Computed values

r2SCAN gives Li3CuU2Se6 [P-1] an absolute value of the spin moment μS at the U site (SOC included) of 1.89 Bohr magnetons and a net spin moment μS from a spin-orbit calculation of 3.79 μB per formula unit.
r2SCAN gives Pt2PdGe [Fmmm] a Pt 5d PDOS at EF (states/eV/Pt atom) of 0.18, a Pd 4d PDOS at EF (states/eV/Pd atom) of 0.10, a Ge 4s PDOS at EF (states/eV/Ge atom) of 0.014 and a Ge 4p PDOS at EF (states/eV/Ge atom) of 0.060.
r2SCAN gives monoclinic CsTi₃O(PO₄)(P₂O₇)₂ [#8] a stiffness matrix element C11 of 135 GPa, a stiffness matrix element C12 of 61.0 GPa, a stiffness matrix element C13 of 62.2 GPa, a stiffness matrix element C22 of 176 GPa, a stiffness matrix element C23 of 56.5 GPa and a stiffness matrix element C33 of 219 GPa.
r²SCAN+rVV10 predicts that NaMgSnCl6 [P-31c] has an in-plane (ab) electron effective mass of 1.3 mₑ and an electron effective mass along the c axis of 2.7 mₑ.
HSE06 gives BaAgCrSe3 [P21/m] a calculated minimum vertical gap between the valence and conduction bands of 1.19 eV.
r2SCAN gives cubic TiCoPtGa [#216] an avg. Bader vol. (Ti) of 9.2 Å3, an avg. Bader vol. (Co) of 13.0 Å3, an avg. Bader vol. (Pt) of 21.4 Å3 and an avg. Bader vol. (Ga) of 12.4 Å3.
r²SCAN+rVV10 gives Zr2Te3 [C2/c] a real relative permittivity (n² − k²) at 633 nm of 5.4 and an absorptive part ε2 of the complex permittivity for 633 nm light of 9.3.
r2SCAN gives trigonal Cs₂MgMnH₆ [#164] a me* of 1.70 mₑ.
r2SCAN predicts that cubic SmAg₂In [#225] (remark: 4f levels left out) has a calculated band gap Eg of 0.00 eV.
r2SCAN predicts that orthorhombic Ti₅V₅Si₆ [#38] has a Ti 3d PDOS at EF (states/eV/Ti atom) of 0.78, a V 3d PDOS at EF (states/eV/V atom) of 0.91 and a Si 3p PDOS at EF (states/eV/Si atom) of 0.053.
r2SCAN predicts that HfZrGe2 [R-3m] has a CIE 1976 lightness of 76, an a* value of 0.00, a CIE b* of 4 and a CIELAB chroma C* of 4.
r2SCAN gives monoclinic La₃Ir₄Al₇ [#12] a n(La 5d) per atom summed over filled states of 2.3, a mean energy of the filled lanthanum 5d states measured from the Fermi level of -2.81 eV, a n(La 4f) per atom summed over filled states of 0.2, a mean energy of the filled lanthanum 4f states measured from the Fermi level of -1.91 eV, a n(Ir 5d) per atom summed over filled states of 8.1 and a mean energy of the filled iridium 5d states measured from the Fermi level of -2.76 eV.
r2SCAN gives monoclinic TlVO₂F₂ [#11] a n(Tl 6s) per atom summed over filled states of 1.8, an occupied Tl 6s band centre relative to the VBM of -1.99 eV, a n(Tl 6p) per atom summed over filled states of 0.4, an occupied Tl 6p band centre relative to the VBM of -3.28 eV, a n(V 3d) per atom summed over filled states of 2.8 and an occupied V 3d band centre relative to the VBM of -3.68 eV.
r2SCAN predicts that monoclinic CaYAgSe₃ [#12] has a cell volume per atom of 24.9 A^3/atom.
r2SCAN gives rhombohedral Mg₄Ag₂Zn [#166] a formation enthalpy of -0.10 eV atom⁻¹.
r²SCAN+rVV10 gives Ba5LaTe6 [C2/m] a worst-axis resistivity scaling figure of merit ρ0 × λ of 62.1 ×10⁻¹⁶ Ω m².